Calculated properties

CuPbSiP3 in Cm, lattice parameters set to CuGeSiP3 values / r2SCAN / D(E) averaged from about 0.4 eV below to about 0.4 eV above E_F: 0.195 states/eV per atom
Pt2Pd3Si4 in P3m1, under 10 GPa pressure / r2SCAN / D(E) averaged from about 0.2 eV below to about 0.2 eV above E_F: 0.328 states/eV per atom
ordered Sn0.5Ge0.5Se0.5Te0.5 in R3m, (10-10)-plane biaxial strain: -2% / mBEEF / E_strain: 6.372 meV per atom / avg. in-plane stress (+ = tension): -1.858 GPa
Zr6CSn in R-3 / SevenNet-0 (machine-learned potential) / incompressibility: 88 GPa